Computed values

Formula & Symmetry & Method & E$_f$ [eV atom⁻¹] \\
\hline
W$_2$BiTlO$_8$ & C2/c & r2SCAN+rVV10 & -2.05 \\
Ta$_2$Ca$_2$O$_6$F & Fd$\bar{3}$m & r2SCAN+rVV10 & -3.35 \\
CaGa2Si2As2 & R-3m & r2SCAN meta-GGA & -0.54 \\
V$_2$Ga$_2$PtTe$_7$ & P6$_3$/mmc & r2SCAN+D4 & -0.48 \\
GaIn$_4$N$_5$ & I$\bar{4}$ & r2SCAN meta-GGA & -0.18 \\
LiSi$_3$B$_6$ & Cmce & r2SCAN meta-GGA & -0.15 \\
Ag$_2$Ti & P6/mmm & optB86b-vdW & 0.06 \\
Co$_2$NiCaO$_6$ & Pnma & r2SCAN+rVV10 & -1.70 \\